* outward S diffusion at IrSi(011) (Si-terminated), axes b < a < c, 1.3 S atoms/nm², from its most stable site up to 2.15 Å deep to that on the surface: RPBE on rescaled rev-vdW-DF2 geometries (remark: not checked against measurements; metastable, as a structure with a displaced host atom lies over 1 eV lower; a whole plane shifted sideways, so it may depend on the slab's size; a lower route may have been missed; the saddle leads to a state with a displaced host atom) overall ΔE‡ (no ZPE correction) 0.48 eV
* clean bixbyite Y2O3(111), top Y atom (originally bonded to 5 O) carrying 3 CF3COO (the surface has 3 H on its O atoms), 1.94 nm² cell: r2SCAN+rVV10 (remark: a state may be metastable) Bader charge of the Y atom 2.25 e, total net charge on the ligands (Bader) -2.64 e, Δz of the Y atom (positive outward) 0.15 Å, shortest Y-surface bond distance, d_min 2.19 Å, number of bonds still linking the Y atom to the surface 4